Task: estimate the r2SCANh result for Ag7 Al8 Cd16 Li1 S32 (I-42m, No. 121).
Answer: theoretical band gap including spin-orbit coupling 2.49 eV, ρ 4.26 g/cm3 and E_compound − E_competing phases 1 meV atom⁻¹

Q: What does HSE06 give for Sc₁₅In₃₂AlO₇₂ (scandium indium aluminum oxide) (P3, No. 143)?
A: The theoretical band gap including spin-orbit coupling is 3.97 eV.

Q: What does HSEsol give for Cd8Al8Sb7PTe8 (P1)?
A: The theoretical band gap including spin-orbit coupling is 1.50 eV, the ρ is 5.16 g/cm3 and the E_compound − E_competing phases is 36 meV atom⁻¹.

Task: estimate the HSEsol result for ordered MgTe₀.₅Se₀.₀₆₂₅S₀.₄₃₇₅ (I-4, No. 82).
Answer: theoretical band gap including spin-orbit coupling 3.16 eV, ρ 3.25 g/cm3 and E_compound − E_competing phases 54 meV atom⁻¹